With HSE06, we obtain for platinum adatom on a single layer of GaS in vacuum, with no substrate (remark: such sites, shapes and spins missed their lab check) a Δz of Pt above the outermost atomic plane (q = 0) of 0.29 Å, a q_Bader(Pt), charge state 0 of -0.27 e, a total spin magnetization for charge state -1 of 1 μB, a shortest Pt–S bond length, charge state -1 of 2.26 Å, a Δz of Pt above the outermost atomic plane (q = -1) of 0.25 Å and a q_Bader(Pt), charge state -1 of -0.28 e.